| crystal | case | functional | bond length d_C–H in the product for the bond formed in the reaction [Å] |
|---|---|---|---|
| α-cristobalite SiO$_{2}$(101) slab terminated by 4.9 single Si–OH groups per nm² of surface | etch step (*CH2)Si(CH3)3 + HF(g) + NH3(g) → *CH3 + NH3(g) + SiF(CH3)3(g) (HF breaking the last Si-C back bond, with NH3 as the proton's relay), 1.63 nm² slab model | r2SCAN+rVV10 | 1.09 |